Calculations on Ru-substituting S at the [001] symmetric tilt Σ5 (210) grain boundary in CsCl-type RuAl (substituted for Ru where the boundary is most open, one solute atom per 1.19 nm² of grain boundary) with DFT (r2SCAN) (remark: not checked against measurements) yield an E_seg vs. substitutional solute in bulk RuAl (E_seg < 0: segregation favored) of -2.09 eV.